Simulation summary

Ti2MoCu (Fm-3m), neutral Cu vacancy, 32-atom cell; r²SCAN+D3(BJ); density of states within about 0.4 eV of the Fermi level 0.749 states/eV per atom
tetragonal Nb2Ru3Al (P4/mmm, No. 123); TM; density of states within about 0.4 eV of the Fermi level 0.793 states/eV per atom